Zn at the Σ5 (210)[001] symmetric tilt grain boundary in fcc Ir, one solute atom per 0.83 nm²
functional: r2SCAN
remark: this method missed its lab check
minimum segregation energy over all sites, relative to a substitutional site in bulk Ir (negative if bound): -0.37 eV